Simulation summary

r2SCAN ΔSCF on r2SCAN+rVV10 geometries gives a surface Ru atom (bonded to 9 Ru, and to C of the adsorbate; 1.2 Å below the adsorbate-free surface's top heavy atom) beside intact adsorbed HCHO on Ru(0001) surface with a 1/4 ML p(2×2) oxygen adlayer in hcp hollow sites (coverage 0.99 × 10¹⁴ cm⁻²) a Ru 3d5/2 core-level binding energy relative to EF (calibrated against one experimental peak) of 279.48 eV, a ΔBE(Ru 3d5/2) vs. the substrate peak of -0.51 eV, a Ru 3d5/2 initial-state shift vs. the substrate line of -0.50 eV and a screening component of the substrate-referenced ruthenium 3d5/2 binding-energy shift of -0.01 eV.